Simulation summary

[HSE06] alpha-aluminium oxide (R-3c, #167), Al-site In (InAl), charge-neutral: separation between the indium atom and each of its 3 nearest oxygen atoms = 2.00 Å, In–O bond-stretching force constant (3 nearest O neighbours) = 14.4 eV/Å², interatomic distance r between In and its 4th–6th closest O atoms = 2.18 Å, bond-stretching force constant k between In and its 4th through 6th closest O atoms = 5.2 eV/Å²